unsupported (100) nanosheet comprising 8 cationic layers of t-HfO2 (P42/nmc), indexed on a 3.6 × 3.6 × 5.2 Å cell, with 1 HCl taken up on each face per 37 Å² cell by one-shot HSE06 on r²SCAN+rVV10 orbitals and geometries (remark: not checked against measurements; rough, as the bare film leaves this phase) -> ΔE per adsorbed HCl with respect to the clean film (negative when adsorption is favored) -1.639 eV
a free-standing (001) film of 8 cation layers cut from polar orthorhombic (Pca21) ZrO2, polar axis c, with 2 × (O replaced by 2 F) on each face per 27 Å² cell, faces named by its polarization as cut by r²SCAN on r²SCAN+rVV10 geometries (remark: not checked against measurements; the film left that phase as it relaxed, and what it became depends on the search; rough, as the bare film leaves this phase) -> ΔE_rxn per O exchanged for 2 F (clean-slab reference, HF consumed, H2O formed, negative if favored) -2.583 eV
isolated slab with 6 metal-atom layers built from bulk ferroelectric Pca21 Hf0.5Zr0.5O2 in the (001) orientation, polar axis c, Hf and Zr in alternate planes, 1×2 cell, with 3 × (OH⁻ added on the positive face and H⁺ added on the negative face) per 53 Å² cell by PBEsol on r²SCAN+rVV10 geometries (remark: not checked against measurements; includes the effect of the field from its faces' net charge; rough, as the bare film leaves this phase) -> H2O adsorption energy per pair of charges placed on the faces, relative to the clean slab (negative if exothermic) -1.771 eV